DFT results

* near-interface Si dangling bond (back bonds: 2 Si, 1 O) in a HfO2/SiO2/Si(001) stack, 0.5 Å into the Si from interface 4, the lower (001) face of Si against SiO2, total charge 0, reaction: among the atoms of Si-H + HF, a step that breaks Si-H, O-H and Hf-F and forms Si-F, Hf-H and H-H: HISS (remark: one path at one site in one model; the start differs between HSE06 and r2SCAN; not checked against measurements) energy of the initial state relative to the neutral passivated site alone and HF in the gas -1.96 eV